Computed values

Calculations on SmSI-type HfNCl with HSE06 hybrid DFT yield a computed band gap of 3.20 eV. Experimentally, it has a band gap of 3.5 eV (β, indirect, approximate).
With r2SCAN meta-GGA, we obtain for EuS (Pm-3m) an average Bader volume per Eu atom of 19.4 Å³ and an average Bader volume per S atom of 26.6 Å³.
With HSE06 hybrid DFT, we obtain for Na3US4 (Cmmm) a computed band gap of 2.30 eV.
Calculations on Ag4PdF5 (I4/m) with r2SCAN meta-GGA yield an EFG tensor eigenvalue Vzz for Ag of 4.61 ×10²¹ V/m² and a ηQ(Ag) of 0.46.
With HSE06 hybrid DFT, we obtain for Ac3MnGa2O9 (C2/m) a computed direct band gap of 2.60 eV and a computed Eg^SOC of 2.11 eV.
Calculations on MnVS4 (P2/m) with r2SCAN+rVV10 yield a density of states at the Fermi energy of 0.25 per eV per atom.
With r2SCAN+rVV10, we obtain for NpAsTe (P21/m) a resistivity × MFP, worst axis of 160 ×10⁻¹⁶ Ω m².
With r2SCAN meta-GGA, we obtain for NASICON-type NaTi2(AsO4)3 a conduction-band density-of-states effective mass of 7.1 m_e, an effective density of states in the conduction band at 300 K of 4.8e+20 per cm³, a gap to the next-higher conduction band of 0.08 eV, a hole effective mass of 2.1 m_e, a hole DOS effective mass of 2.4 m_e and an effective density of states in the valence band at 300 K of 9.5e+19 per cm³.
Calculations on MgFe3Cr8O16 (P-4m2) with r2SCAN+U yield a V/N of 10.5 Å³/atom.
Calculations on La2IrPdAg (P4/nmm) with r2SCAN meta-GGA yield a computed band gap of 0.00 eV.
With r2SCAN+rVV10, we obtain for PaSnCl6 (R-3) a conduction-band density-of-states effective mass of 4.3 m_e, an effective density of states in the conduction band at 300 K of 2.2e+20 per cm³, a gap to the next-higher conduction band in the same spin channel of 0.02 eV, an E_CBM(opposite spin) − E_CBM of 0.39 eV, a hole DOS effective mass of 25 m_e and an effective density of states in the valence band at 300 K of 3.1e+21 per cm³.
Calculations on Co5Ni2Ga (Amm2) with r2SCAN meta-GGA yield a density of states at the Fermi energy of 0.84 per eV per atom.
Calculations on C28H28Br2N4O10Zn (P-1) with r2SCAN+rVV10 yield a conduction-band density-of-states effective mass of 8.1 m_e, an effective density of states in the conduction band at 300 K of 5.8e+20 per cm³, a gap to the next-higher conduction band of 0.05 eV, a hole effective mass of 6.3 m_e, a hole DOS effective mass of 6.9 m_e and an effective density of states in the valence band at 300 K of 4.6e+20 per cm³.
Calculations on Ta2NbAlB8 (P6/mmm) with r2SCAN meta-GGA yield a magnitude of the Nb quadrupole coupling constant of 44.5 MHz, a position of the highest-frequency peak in the niobium NQR spectrum of 7.41 MHz, an EFG tensor eigenvalue Vzz for Al of 0.89 ×10²¹ V/m², a ηQ(Al) of 0.00, a magnitude of the Al quadrupole coupling constant of 3.15 MHz and a position of the highest-frequency peak in the aluminum NQR spectrum of 0.944 MHz.
Calculations on Ba3Au2Zn2Sb4 (P-3m1) with r2SCAN+rVV10 yield a formation energy per atom of -0.85 eV atom⁻¹.
Calculations on ordered Hg0.5Cd0.5Se (R3m) with r2SCAN+rVV10 yield a Pugh's ratio B/G of 4.01, a longitudinal acoustic velocity of 3.24 km s⁻¹, a shear wave velocity of 1.40 km s⁻¹, an average elastic wave velocity vm of 1.58 km s⁻¹, a Debye temperature θD of 154 K and a minimum lattice thermal conductivity of 0.36 W m-1 K-1.